Task: estimate the r2SCAN+rVV10 result for LiMg4InO6 (No. 65).
Answer: net spin moment 0.00 Bohr magnetons per atom

Task: estimate the r²SCAN result for Sr4Ta2S9 (P2/c).
Answer: net spin moment 0.00 Bohr magnetons per atom

Task: estimate the r²SCAN result for MgPdAu6 (I4/mmm).
Answer: net spin moment 0.00 Bohr magnetons per atom

Q: What does r²SCAN give for Co12Zn3InN3 (No. 99) (remark: the magnetic order is undecided)?
A: The net spin moment is 0.00 Bohr magnetons per atom.

Task: estimate the r²SCAN result for Y2VO4(AsO4) (No. 119).
Answer: net spin moment 0.00 Bohr magnetons per atom

Task: estimate the r²SCAN result for Ti15O14N7 (P-3).
Answer: net spin moment 0.00 Bohr magnetons per atom

Task: estimate the r²SCAN result for MgIrSi (No. 62).
Answer: net spin moment 0.00 Bohr magnetons per atom

Q: What does r²SCAN give for Mn2Fe3Al4 (No. 164)?
A: The net spin moment is 1.49 Bohr magnetons per atom.

Q: What does r²SCAN give for BaCaLa6Cu4N8 (No. 38)?
A: The net spin moment is 0.00 Bohr magnetons per atom.

Q: What does r²SCAN give for Zr3AlO (No. 63)?
A: The net spin moment is 0.00 Bohr magnetons per atom.

Task: estimate the r2SCAN+rVV10 result for Be2HfZrTe2 (Amm2).
Answer: net spin moment 0.00 Bohr magnetons per atom

Q: What does r²SCAN give for TiCd3 (P63/mmc) (remark: the magnetic order is undecided)?
A: The net spin moment is 0.37 Bohr magnetons per atom.

Q: What does r²SCAN give for Cs2Sn(IO3)6 (No. 148)?
A: The net spin moment is 0.00 Bohr magnetons per atom.

Q: What does r²SCAN give for β-NaFeO2-type MgSiN2?
A: The net spin moment is 0.00 Bohr magnetons per atom.

Task: estimate the r²SCAN result for Na2Mg5HfTa4Ru4 (No. 107).
Answer: net spin moment 0.00 Bohr magnetons per atom

Task: estimate the r²SCAN result for Zr32N43 (No. 8).
Answer: net spin moment 0.00 Bohr magnetons per atom

Q: What does r2SCAN+rVV10 give for CaCdGe2N4 (No. 7)?
A: The net spin moment is 0.00 Bohr magnetons per atom.

Task: estimate the r²SCAN result for ScSnTe2 (R-3m).
Answer: net spin moment 0.00 Bohr magnetons per atom

Task: estimate the r2SCAN+rVV10 result for Na4Hf3Be8 (No. 166).
Answer: net spin moment 0.00 Bohr magnetons per atom

Q: What does r2SCANh give for Mn2InTaO6 (No. 146)?
A: The net spin moment is 0.00 Bohr magnetons per atom.

Task: estimate the r2SCAN+D4 result for LiBiSI2 (No. 156).
Answer: net spin moment 0.00 Bohr magnetons per atom

Q: What does r²SCAN give for Cu2ReO5 (No. 2) (remark: the magnetic order is undecided)?
A: The net spin moment is 0.12 Bohr magnetons per atom.

Q: What does HSE06+D3 give for LiCu2SbS4 (No. 121)?
A: The net spin moment is 0.00 Bohr magnetons per atom.

Q: What does optB88-vdW give for BiNb2S4 (R-3m)?
A: The net spin moment is 0.00 Bohr magnetons per atom.

Q: What does r2SCAN+rVV10 give for Cs2Ta(O2)F5 (P1)?
A: The net spin moment is 0.00 Bohr magnetons per atom.

Task: estimate the r2SCAN+rVV10 result for BaLa2Te4 (No. 122).
Answer: net spin moment 0.00 Bohr magnetons per atom

Q: What does r²SCAN give for Mg4HfO6 (No. 5)?
A: The net spin moment is 0.00 Bohr magnetons per atom.

Task: estimate the r²SCAN result for Fe6GeB2 (No. 71).
Answer: net spin moment 1.59 Bohr magnetons per atom

Q: What does r²SCAN give for La2UO6 (No. 9)?
A: The net spin moment is 0.00 Bohr magnetons per atom.

Q: What does r2SCAN+U+rVV10 give for GdAlTi15Ge15O48 (No. 146) (remark: the magnetic order is undecided)?
A: The net spin moment is 0.09 Bohr magnetons per atom.

Task: estimate the r2SCAN+rVV10 result for cubic SrVO3 (No. 221) (remark: the magnetic order is undecided).
Answer: net spin moment 0.20 Bohr magnetons per atom

Q: What does r²SCAN give for La4Y8Ni8Cu4Si20SeS3 (No. 25)?
A: The net spin moment is 0.00 Bohr magnetons per atom.